DFT results

A Ru atom (bonded to 7 C, and to N and Si of the surface) of intact adsorbed Ru(EtCp)2 on bare (0001) face of beta-Si3N4 (θ = 0.67 nm⁻²) was studied in PBEsol ΔSCF on r²SCAN+rVV10 geometries (remark: its lab check passed, but had no case like this; the surface is metastable, as it has a lower form; partly dissociated, with a bond stretched by over 18%; its calibration, in a metal, may not carry over; less sure for a transition metal in a compound), where its BE(Ru 3d5/2) relative to E_vac of the surface prior to adsorption (single-line experimental calibration) equals 286.31 eV. Within PBEsol ΔSCF on r²SCAN+rVV10 geometries, a surface Ru atom (bonded to 9 Ru, and to 2 C of the adsorbate; 1.2 Å below the adsorbate-free surface's top heavy atom) beside intact adsorbed CpH on Ru(0001), with a quarter layer of O in hcp hollows (2×2) (coverage 0.99 per nm²) (remark: its lab check passed, but had no case like this; a bond of the surface opens) is found to have a Ru 3d5/2 binding energy (referenced to the Fermi level, calibrated to one measured line) of 279.85 eV and a ruthenium 3d5/2 core-electron binding energy shift (ΔCEBE) from the same level in the substrate of -0.14 eV.